Rb4B4Se9S3 [P1]
functional: DFT-r2SCAN
mean S NN distance: 1.892 Å